DFT results

[r2SCAN meta-GGA] GeLa2S(100) (space group No. 141): work function Φ = 3.2 eV
[r2SCAN meta-GGA] AsCuLa2Si (space group No. 194), spin-orbit: if heavy: r2SCAN resistivity of a square wire of width 8 nm at 300 K, including any spin-orbit correction = 98.2 μΩ cm
[DD-RSH-CAM with spin-orbit coupling] AlCuMg2S4 (space group No. 31): computed E_gap = 4.7 eV
[r2SCAN meta-GGA] DyLaO5S2Ti2 (space group No. 65) (remark: 4f levels left out): computed E_gap = 1.1 eV